{"formula": "AlGeO3", "sg": "No. 162", "case": "neutral O vacancy, O-rich", "xc": "r2SCAN", "ΔEf [eV]": 4.80}
{"formula": "zircon-type ScVO4", "case": "(100) facet", "xc": "HSE06, as a correction to r2SCAN+rVV10", "ionization energy I from DFT-HSE06 [eV]": 8.97, "EA (HSE06) [eV]": 4.81}
{"formula": "CaFe2O4-type BaLa2O4", "xc": "r2SCAN", "calculated density [g cm⁻³]": 6.33, "E_compound − E_competing phases [meV atom⁻¹]": -13, "cohesive energy [eV atom⁻¹]": 6.46}
{"formula": "elpasolite Cs2LiLaCl6", "sg": "Fm-3m", "xc": "Slack's formula on r2SCAN+rVV10's elastic constants", "lattice thermal conductivity estimated with the Slack equation at 300 K [W/m·K]": 1.3}
{"formula": "double perovskite La2NiTiO6", "xc": "r2SCAN+U+rVV10", "ΔEf [eV atom⁻¹]": -3.26}
{"formula": "NiIrIn", "sg": "No. 12", "xc": "r2SCAN", "net spin moment [μ_B/atom]": 0.19}
{"formula": "Sr2Al2O5", "sg": "No. 46", "xc": "r2SCAN+rVV10", "ΔEf [eV atom⁻¹]": -3.27}
{"formula": "Cd(C4H4N2)(SCN)2", "sg": "No. 11", "xc": "DD-RSH-CAM with spin-orbit coupling", "calculated bandgap [eV]": 5.39}